DFT results

formula & symmetry & functional & remark & bulk ballistic conductance per area at 300 K (along [10-1]) [×10¹⁵ S/m²] \\
\hline
cubic tantalum(IV) carbide (TaC) & Fm3̄m & PBEsol on rescaled r²SCAN geometries & not checked against measurements & 1.08 \\